Computed values

According to rev-vdW-DF2, tetragonal BiOBr in P4/nmm has a calculated isolated monolayer bandgap of 2.42 eV.
At the r2SCAN meta-GGA level, La$_2$TiVO$_6$ (lanthanum titanium vanadium oxide) in P2$_1$/c shows a formation enthalpy of -3.45 eV per atom.
At the r2SCAN+U level, the barium lutetium iron oxide BaLuFe4O7 in P1, no. 1 shows a density of 6.07 g cm⁻³.
According to r2SCAN+rVV10, CsNaBa$_2$I$_4$ (cesium sodium barium iodide) in P2$_1$/c has a formation enthalpy of -1.59 eV per atom.
According to r2SCAN meta-GGA, Li$_2$Mn$_3$O$_5$ (lithium manganese oxide) in C2/m has a total magnetic moment per atom of 0.00 μ_B/atom.
According to r2SCAN meta-GGA, LuPS in P2$_1$/m has a total magnetic moment per atom of 0.00 μ_B/atom.
According to r2SCAN+U, Fe$_3$VO$_6$ (iron vanadium oxide) in Pna2$_1$ has a max. atomic moment of 3.88 Bohr magnetons.
According to DFT (PBE), alpha-Na$_2$MgPb has a formation enthalpy of -0.15 eV per atom.